crystal, system, method, remark, lg(k/s⁻¹) for the lowest-barrier H jump from metal to metal at 100 °C in charge state +1, lg(k/s⁻¹) for the lowest-barrier H jump from metal to metal at 250 °C in charge state +1, lg(k/s⁻¹) for the lowest-barrier H jump from metal to metal at 400 °C in charge state +1
H_O in a-InGaZnO4 (cooling rate 270 K/ps), mean across sites, DD-PBE0 + transition-state theory with r2SCAN prefactors, a learned potential made the glass; not checked against measurements; in r2SCAN it would probably ionise first at some sites, -6.3, -0.6, 2.5